Calculated properties

- 4H-silicon carbide, Pd-for-Si substitution, substitutional site 2b, coordination number 4 with C ligands, mean bond length at the site 1.89 Å: DD-RSH-CAM distance from the Pd atom to its nearest neighbour, C (charge -1) 2.08 Å, displacement of the Pd atom from the lattice site (charge -1) 0.01 Å, distance from the Pd atom to its nearest neighbour, C (charge -2) 2.09 Å, displacement of the Pd atom from the lattice site (charge -2) 0.03 Å